Calculated properties

| Crystal | Symmetry | System | Method | Remark | Total magnetic moment per atom [Bohr magnetons per atom] |
|---|---|---|---|---|---|
| NiPt2 | Fm-3m | - | TPSS | - | 0.61 |
| Cs4RhPtF12 | P-3m1 | - | r²SCAN | - | 0.06 |
| Tl2VCS | P-6m2 | spins ferromagnetic | GGA-PBE | doubtful | 0.16 |
| ErS | F-43m | - | GGA-PBE | - | 1.19 |
| CrWN2 | R-3m | on the lattice of CrNbN2 | HSE | - | 0.69 |
| RuBiFe2O6 | R3 | at 3 GPa | GGA-PBE | - | 0.10 |
| rock-salt FeO | - | -0.5% biaxial strain in the (001) plane | GGA-PBEsol | - | 2.00 |
| CrBrCl | P4/nmm | - | TPSS | - | 1.33 |
| MoReTe4 | P-6m2 | - | HSEsol | - | 0.17 |
| HfWV2O8 | Pmmm | - | GGA-PBEsol | - | 0.28 |
| MnFePd6 | P4/mmm | +1.5% biaxial strain in the (001) plane | GGA-PBE | - | 1.08 |
| MnCrO3 | R3 | - | GGA-PBE | - | 0.20 |
| Co7Ni | Pmm2 | -0.75% biaxial strain in the (001) plane | WC | - | 1.47 |
| Fe3Li3Se4 | Cm | - | GGA-PBEsol | - | 0.32 |
| MnFeNi2 | I-4m2 | +1.2% biaxial strain in the (001) plane | GGA-PBE | not the ground state | 1.77 |
| VSn2S6 | P-3m1 | at 3 GPa | DFT-LDA | - | 0.12 |